Computed values

Formula  Space group  Theory  Result
monoclinic Sr$_{2}$SiTe$_{2}$Se$_{2}$  P2$_{1}$/m, No. 11  r²SCAN+rVV10  average volume of strontium atoms by Bader partitioning 20.1 Å3; average volume of silicon atoms by Bader partitioning 11.3 Å3; average volume of tellurium atoms by Bader partitioning 45.8 Å3; average volume of selenium atoms by Bader partitioning 34.3 Å3
trigonal CaTaSbO$_{6}$  P$\bar{3}$1c, No. 163  r²SCAN  principal component of the electric field gradient at the oxygen site 6.33 ×10²¹ V/m²; η of the EFG at O 0.38; O quadrupolar coupling constant C$_{Q}$ (absolute value) 3.92 MHz; highest O NQR frequency 1.14 MHz